Computed values

When a surface Si atom (bonded to 3 N, and to Cl of the adsorbate; 0.2 Å below the adsorbate-free surface's top heavy atom) beside reacted AlMe2Cl (split into Al (on N), 2 × CH3 (on Si) and Cl (on Si)) on bare (0001)-oriented β-Si3N4 surface (areal coverage of 0.67 per square nanometer) is calculated with r²SCAN ΔSCF on r²SCAN+rVV10 geometries (remark: its lab check passed, but had no case like this; the surface is metastable, as it has a lower form; other products may be lower), the core-level Si 2p3/2 binding energy (from the vacuum level of the adsorbate-free surface, calibrated to one measured line) is 107.82 eV, the core-level Si 2p3/2 binding-energy shift (relative to the substrate's own line) is 1.01 eV, the initial-state part of the Si 2p3/2 shift (relative to the substrate's own line) is 1.00 eV and the final-state (screening) part of the Si 2p3/2 shift (relative to the substrate's own line) is 0.01 eV.
When a surface Si atom (bonded to O and 2 Si, and to C of the adsorbate; 1.4 Å below the adsorbate-free surface's top heavy atom) beside reacted C2H4 (inserted into a surface Si-Si bond) on dimerized Si(100) (2×1) fully covered by OH/H pairs, one per dimer, with the OH groups in line along one side of the row (areal coverage of 0.85 per square nanometer) is calculated with PBEsol ΔSCF on r²SCAN+rVV10 geometries (remark: other products may be lower), the core-level Si 2p3/2 binding energy (from the vacuum level of the adsorbate-free surface, calibrated to one measured line) is 104.68 eV and the core-level Si 2p3/2 binding-energy shift (relative to the substrate's own line) is 0.97 eV.